First-principles data

Calculations on Al on Zn's site next to a vacancy of Zn in wurtzite ZnO (P63mc) (charge +1, spin 1, about Cs symmetry, nucleus: Al with 4 O at 1.73 to 1.81 Å, part of the defect, 4.8 Å from the atom with the most spin) with HSE (remark: the isotropic part lacks core polarization) yield an isotropic ²⁷Al hyperfine coupling a of -0.23 MHz and an axial ²⁷Al hyperfine coupling b (A∥ = a + 2b) of 0.14 MHz.
Calculations on Al(CH₃)I₂ adsorbed on the Cu(111) surface with rev-vdW-DF2 (remark: this method missed its lab check) yield an adsorption energy (negative if bound) of -2.24 eV and a formation energy (against Al(s), CH4(g), HI(g) and H2(g)) of -3.53 eV.
With r²SCAN+rVV10//rev-vdW-DF2, we obtain for dissociation of adsorbed cyclo[CH(O)CHCH₂CH₂CHCH] into cyclo[CH(O)CHCH₂CHCHCH]* and H* on Ir(111) (remark: not checked against measurements) a reaction energy (each species adsorbed separately) of -0.79 eV.
With ωB97M-V/C-PCM//B3LYP-D4, we obtain for the aqueous cleavage of the Nb-N bond of NbO(OH)2-NHNbO(OH)2 (a cluster model of the oxidised surface of a nitride of Nb) by acid hydrolysis with H3O⁺ (3 further explicit waters, etchant at 1 mol/L, hydrolysis) (remark: this method missed its lab check; the change with temperature is unreliable; rough, as its top isn't a saddle; the metal has fewer neighbors than in many solids, so may react far more easily than its film; the metal may hold too few waters; ωB97M-V's barriers on metals are below measured ones; forms with a further bridge, which can be much lower, were left out) a log10 of the Eyring rate per bond in s⁻¹ (80 °C, 1 mol/L of etchant) of 7.3 and a log10 of the Eyring rate per bond in s⁻¹ (160 °C, 1 mol/L of etchant) of 8.6.